Computed values

Calculations on a sheet of NbNBr (P3m1) (3 layers) with PBE+D3(BJ) yield a mean nearest-neighbour distance of 2.277 Å, a thickness d from the bottommost to the topmost atom of 13.79 Å and a mean interlayer spacing ⟨d⟩ of 5.535 Å. With revPBE+D3, we obtain for a (10-10)-oriented surface of layered hexagonal aluminium nitride (slab thickness = 11.5 Å) an ionisation energy of 4.53 eV. In experiments on AlN (P63mc), the ionisation energy is 9.5 eV (air-exposed epitaxial film, unchanged after sputter and anneal, synchrotron ARUPS). With LDA, we obtain for the (010) surface of thenardite (Na2SO4) (Fddd) (9.8 Å film) an E_vac − E_CBM of 2.32 eV. Calculations on Ga2AlSb2As (Cm) with PBEsol yield a formation energy per atom of -0.17 eV per atom.